DFT results

With PET-OMat-S (machine-learned potential), we obtain for Co$_6$Ge$_2$Si (space group P-62m, no. 189) a shear modulus (Hill average) of 82.27 GPa, a Young's modulus (Hill average) of 213.9 GPa, an elastic constant C11 of 297.7 GPa, an elastic constant C12 of 154.6 GPa, an elastic constant C13 of 115.3 GPa and an elastic constant C33 of 252.3 GPa.

With OFR2, we obtain for Hf$_3$ZrS$_5$Te$_3$ (space group P3m1, no. 156) a density of states within about 0.4 eV of the Fermi level of 0.225 states/eV per atom.

With r2SCAN, we obtain for Ca$_6$Pd$_5$Ag (space group Cmmm, no. 65) a density of states within about 0.4 eV of the Fermi level of 0.317 states/eV per atom.

Calculations on a (001)-oriented surface of SrAg$_2$GeS$_4$ (space group I222, no. 23) (7.6 Å thick) with r2SCAN+SOC yield an ionization potential of 5.61 eV.

Calculations on Pt-site Sb (site 2 of 3) in PtS (space group P4$_2$/m, no. 84) (sublattice concentration 1/16) with PET-OMAD-S (machine-learned potential) yield a substitution energy of 0.93 eV.

Calculations on a neutral vacant O site (site 6 of 8) in Mg$_3$In$_2$SnO$_8$ (space group Cm, no. 8) (28-atom host supercell, chemical potentials taken from the elemental phases) with LDA (remark: doubtful: it includes the strain energy of another functional's geometry) yield a defect formation energy of 4.05 eV.

Calculations on FrKCl$_2$ (space group R-3m, no. 166) with HSE12s+SOC yield a theoretical smallest direct gap of 5.790 eV.

With PBEsol, we obtain for NaAgN$_2$O$_4$ (space group Fdd2, no. 43) a theoretical band gap of 2.02 eV.